Simulation summary

SrCu4Ag [R3m] was studied in DFT (PBEsol), where its formation enthalpy equals 0.1 eV/atom.

Within r²SCAN+rVV10, AgCu6Si [P-6m2] (remark: doubtful: it includes the strain energy of another functional's geometry) is found to have a formation enthalpy of 0.0 eV/atom.